Simulation summary

| Compound | Method | Remark | Bond dissociation energy (BDE) at 0 K [eV] |
|---|---|---|---|
| gas-phase dissociation HfCpCl → HfCl + Cp | PBE0-D3(BJ)//ωB97X-D3(BJ) | not checked against measurements; a ground state's spin is unsure | 4.70 |